With HSE06, we obtain for substitutional silicon (Si_Al) near the interface in an amorphous Al<sub>2</sub>O<sub>3</sub>-on-SiO<sub>2</sub> stack, both layers amorphous (4.9 Å deep in the a-Al<sub>2</sub>O<sub>3</sub> layer measured from interface 2, bonded to 5 O) (remark: one site in one model; a metastable level; includes a wider rearrangement of the stack; not converged with the cell's size; this method missed its lab check; includes rebonding) a vertical level above valence band of amorphous Al2O3 (charge 0 to -1) of 5.87 eV, a relaxation energy after the vertical transition (charge 0 to -1) of 1.49 eV, a vertical level above valence band of amorphous Al2O3 (charge -1 to 0) of 2.48 eV, a relaxation energy after the vertical transition (charge -1 to 0) of 1.90 eV and a mass-weighted displacement ΔQ between the charge states (0/-1) of 6.1 amu^½ Å.